Simulation summary

BEEF-vdW run on delta-Sb2Te, titanium atom occupying an antimony lattice site (site 2 of 3), 1 in every 24 substituted finished: DOS within ~0.4 eV of E_F = 0.261 states/eV per atom, spin polarisation near the Fermi level = 34.23 %, total magnetic moment per cell = 1.044 Bohr magnetons, largest local magnetic moment (spin contribution) = 0.953 Bohr magnetons
r2SCAN+SOC run on CuGePSe (space group R3m), antimony atom occupying a selenium lattice site, 1 in every 13 substituted finished: DOS within ~0.4 eV of E_F = 0.209 states/eV per atom
N12 run on CoTl2GeO6 (space group R3), lead atom occupying a germanium lattice site, 1 in every 4 substituted finished: DOS within ~0.4 eV of E_F = 0.334 states/eV per atom, spin polarisation near the Fermi level = -63.95 %, total magnetic moment per cell = 12.21 Bohr magnetons, largest local magnetic moment (spin contribution) = 2.511 Bohr magnetons
GAM run on In5AlN4P2 (space group P3m1), zinc atom occupying an indium lattice site (site 5 of 5), 5% Zn-doped finished: DOS within ~0.4 eV of E_F = 0.093 states/eV per atom
GGA-PBEsol run on Ge8Si5C3 (space group Cm), arsenic atom occupying a silicon lattice site (site 1 of 5), 1 in every 15 substituted finished: DOS within ~0.4 eV of E_F = 0.197 states/eV per atom
HSE run on SrMg2Zn2Ge2 (space group R-3m), antimony atom occupying a germanium lattice site, 1 in every 8 substituted finished: DOS within ~0.4 eV of E_F = 0.214 states/eV per atom
HSE run on CuAlTiS4 (space group Imma), neutral titanium self-interstitial, 28-atom supercell finished: DOS within ~0.4 eV of E_F = 0.272 states/eV per atom
HSEsol run on Ti5Mo3C2N2 (space group C2), neutral nitrogen vacancy, 36-atom supercell finished: DOS within ~0.4 eV of E_F = 0.450 states/eV per atom
r²SCAN run on Mg2Sc2Ir4B (space group I4/mmm), Al substituting for Mg, 1 in 8 finished: DOS within ~0.4 eV of E_F = 0.268 states/eV per atom
HSE run on Ti3Ta3Si4 (space group C2), gallium atom occupying a silicon lattice site (site 3 of 3), 1 in every 12 substituted finished: DOS within ~0.4 eV of E_F = 0.285 states/eV per atom
HSE run on PdPtSb2 (space group P-3m1), neutral palladium-on-antimony antisite, 36-atom supercell finished: DOS within ~0.4 eV of E_F = 0.393 states/eV per atom
r²SCAN run on OsTlOCl4, nitrogen atom occupying an oxygen lattice site in a sheet, 1 in every 4 substituted finished: DOS within ~0.4 eV of E_F = 0.503 states/eV per atom
vdW-DF2 run on La2Pd2PAsO2 (space group P4mm) finished: DOS within ~0.4 eV of E_F = 0.421 states/eV per atom
GGA-PBEsol run on AlB2-type molybdenum diboride, zinc atom occupying a molybdenum lattice site, 1 in every 8 substituted finished: DOS within ~0.4 eV of E_F = 0.425 states/eV per atom
BEEF-vdW run on MgRhCuSn (space group F-43m), indium atom occupying a tin lattice site, 7.69% In-doped finished: DOS within ~0.4 eV of E_F = 0.413 states/eV per atom
r²SCAN run on PdAu5In2 (space group Pbam), Zn substituting for In, 6.25% Zn finished: DOS within ~0.4 eV of E_F = 0.316 states/eV per atom
DFT-LDA run on ScPt2Zn (space group P4/mmm), neutral scandium vacancy, 32-atom supercell finished: DOS within ~0.4 eV of E_F = 0.314 states/eV per atom
AM05 run on SrCa11 (space group P4/mmm), yttrium atom occupying a calcium lattice site (site 3 of 5), 1 in every 22 substituted finished: DOS within ~0.4 eV of E_F = 1.222 states/eV per atom
HSE run on Hf2TaNb3N6 (space group P3m1), neutral nitrogen vacancy (site 3 of 6), 48-atom supercell finished: DOS within ~0.4 eV of E_F = 0.203 states/eV per atom
AM05 run on Zr5Sb3 (space group P63/mcm), neutral antimony-on-zirconium antisite (5-fold site), 48-atom supercell finished: DOS within ~0.4 eV of E_F = 0.727 states/eV per atom
HLE17 run on Ta6WC7 (space group C2/m) finished: DOS within ~0.4 eV of E_F = 0.384 states/eV per atom
GGA-PBEsol run on Sn4BiAs2 (space group C2/m) finished: DOS within ~0.4 eV of E_F = 0.406 states/eV per atom
HSE12s run on NbTi3O8 (space group Cm) finished: DOS within ~0.4 eV of E_F = 0.278 states/eV per atom
DFT-LDA run on LiTl2TiCl6 (space group R-3) finished: DOS within ~0.4 eV of E_F = 0.406 states/eV per atom, spin polarisation near the Fermi level = 95.13 %, largest local magnetic moment (spin contribution) = 0.930 Bohr magnetons
HSE run on BaSr3Pd (space group I4mm), neutral barium self-interstitial, 25-atom supercell finished: DOS within ~0.4 eV of E_F = 0.716 states/eV per atom
r²SCAN run on La9ScSn2 (space group P4/mmm), indium atom occupying a tin lattice site, 1 in every 4 substituted finished: DOS within ~0.4 eV of E_F = 1.270 states/eV per atom
DFT-LDA run on VNi2Te3 (space group P21/m) finished: DOS within ~0.4 eV of E_F = 0.712 states/eV per atom
r2SCAN-L run on Sc3PdAl3Si2 (space group P31m), tin atom occupying a silicon lattice site, 1 in every 6 substituted (remark: doubtful: the average over energy may be far from the value at the Fermi level itself, and can even change the other way) finished: DOS within ~0.4 eV of E_F = 0.437 states/eV per atom
HSE run on TiNbAl2 (space group I-4m2), tin atom occupying an aluminum lattice site (site 1 of 2), 1 in every 18 substituted finished: DOS within ~0.4 eV of E_F = 0.495 states/eV per atom
HSE06+D3(BJ) run on Ti3TaS2Te5Se (space group Pm) finished: DOS within ~0.4 eV of E_F = 0.387 states/eV per atom
r²SCAN run on Y4Ru3Rh (space group P4/mmm), neutral Rh-on-Ru antisite (site 1 of 3), 32-atom cell finished: DOS within ~0.4 eV of E_F = 0.581 states/eV per atom
GGA-PBEsol run on In3Ga2PSb4 (space group R3m), bismuth atom occupying an antimony lattice site (site 2 of 4), 1 in every 16 substituted finished: DOS within ~0.4 eV of E_F = 0.112 states/eV per atom